Task: estimate the HSE06 (relaxed in HSE06) result for H_i in a-In-Ga-Sn-O (In:Ga:Sn = 4:1:1) (Fermi energy at E$_C$, chemical potential set by ½H$_2$) (remark: a learned potential made the glass; not checked against measurements).
Answer: standard deviation over samples of the formation energy at the most stable site (charge +1) 0.10 eV and standard deviation over samples of the formation energy at the most stable site (charge -1, counting only the hydride at -1) 0.19 eV

Task: estimate the DD-PBE0 result for H_i defect in amorphous In-Mg oxide, cation ratio In:Mg = 5:1 (Fermi energy at E$_C$, chemical potential set by ½H$_2$) (remark: a learned potential made the glass; not checked against measurements).
Answer: standard deviation over samples of the formation energy at the most stable site (charge +1) 0.17 eV and standard deviation over samples of the formation energy at the most stable site (charge -1, counting only the hydride at -1) 0.13 eV

Q: What does DD-PBE0 give for H_i defect in amorphous In-Sn oxide, cation ratio In:Sn = 5:1 (Fermi energy at E$_C$, chemical potential set by ½H$_2$) (remark: a learned potential made the glass; not checked against measurements)?
A: The standard deviation over samples of the formation energy at the most stable site (charge +1) is 0.08 eV and the standard deviation over samples of the formation energy at the most stable site (charge -1, counting only the hydride at -1) is 0.30 eV.